Computed values

crystal & space group & system & functional & result \\
\hline
L12 Pt3Ga(111) & - & - & RPBE & adsorption energy of H by RPBE -0.51 eV; adsorption energy of S by RPBE -1.32 eV; adsorption energy of H less that of S by RPBE 0.81 eV \\
lithium lutetium copper phosphide Li2Lu2Cu2P3 & P-3m1 & (0001) surface & RPBE & adsorption energy of H by RPBE 0.00 eV \\
IrGa3 intermetallic & Cmcm & (111) surface & RPBE & adsorption energy of H by RPBE -0.15 eV \\
magnesium platinum bismuth antimonide Mg3Pt3Bi2Sb & P3m1 & (0001) surface & RPBE & adsorption energy of H by RPBE -0.10 eV; adsorption energy of CH3 by RPBE 0.96 eV; adsorption energy of H less that of CH3 by RPBE -1.06 eV \\
TiAl2 intermetallic & I4_1/amd & (116) surface & RPBE & adsorption energy of H by RPBE -0.64 eV; adsorption energy of N by RPBE -1.67 eV; adsorption energy of H less that of N by RPBE 1.03 eV \\
TiGa2 intermetallic & I4_1/amd & (116) surface & RPBE & adsorption energy of H by RPBE -0.32 eV; adsorption energy of N by RPBE -1.10 eV; adsorption energy of H less that of N by RPBE 0.79 eV \\
Re2RuOs2 & Ama2 & (100) surface & RPBE & adsorption energy of H by RPBE -0.43 eV; adsorption energy of N by RPBE -1.23 eV; adsorption energy of H less that of N by RPBE 0.80 eV \\
HoNi4P2 & P42/mnm & (211) surface & RPBE & adsorption energy of H by RPBE -0.57 eV; adsorption energy of CH3 by RPBE 0.67 eV; adsorption energy of H less that of CH3 by RPBE -1.24 eV \\
UIr2Si2 & I4/mmm & (001) surface & RPBE & adsorption energy of H by RPBE -0.37 eV; adsorption energy of CO by RPBE -1.55 eV; adsorption energy of H less that of CO by RPBE 1.18 eV \\
TmZnIn intermetallic & P6_3mc & (10-12) surface & RPBE & adsorption energy of H by RPBE -0.45 eV; adsorption energy of N by RPBE -1.38 eV; adsorption energy of H less that of N by RPBE 0.93 eV \\
erbium nickel silicide ErNi2Si2 & I4/mmm & (103) surface & RPBE & adsorption energy of H by RPBE -0.26 eV; adsorption energy of N by RPBE -0.76 eV; adsorption energy of H less that of N by RPBE 0.50 eV \\
TaPd2 intermetallic & Immm & (010) surface & RPBE & adsorption energy of H by RPBE -0.46 eV; adsorption energy of CO by RPBE -1.23 eV; adsorption energy of H less that of CO by RPBE 0.77 eV \\
NiAs-type NiBi(21-30) & - & - & RPBE & adsorption energy of H by RPBE -0.35 eV; adsorption energy of O by RPBE 0.87 eV; adsorption energy of H less that of O by RPBE -1.21 eV \\
Hf2Pd5Au intermetallic & P4/mmm & (112) surface & RPBE & adsorption energy of H by RPBE -0.18 eV; adsorption energy of CO by RPBE -0.86 eV; adsorption energy of H less that of CO by RPBE 0.68 eV \\
Ni2In3 intermetallic & P-3m1 & (11-20) surface & RPBE & adsorption energy of H by RPBE -0.20 eV; adsorption energy of CO by RPBE -1.17 eV; adsorption energy of H less that of CO by RPBE 0.97 eV \\
lanthanum rhodium antimonide LaRhSb & Pnma & (101) surface & RPBE & adsorption energy of H by RPBE -0.30 eV \\